{"formula": "L21 MnCo2Ge", "case": "+0.8% strain applied along the [111] axis", "xc": "DFT-PBEsol", "lowest optical phonon frequency at Γ (imaginary shown as negative) [cm⁻¹]": 215.9}